Calculated properties

When the reaction H2O(g) → O(surface) + H2(g) on H-terminated Ge(100)-(2×1) (one H on each dimer atom) after adsorption of 18.8 O per nm² (1.28 nm² surface cell) is calculated with HSE06//r2SCAN+rVV10 (remark: r2SCAN+rVV10 missed its lab check on metals; a rebuilt layer, which a real surface needn't reach), the mean reaction energy (from zero up to this coverage) is 0.04 eV.

When the reaction H(g) → H(surface) on H-covered Nb(110) at a coverage of 6.5 H atoms/nm², starting from the clean surface (0.92 nm² surface cell) is calculated with rev-vdW-DF2//r2SCAN+rVV10 (remark: r2SCAN+rVV10 missed its lab check), the mean reaction energy (from zero up to this coverage) is -3.39 eV.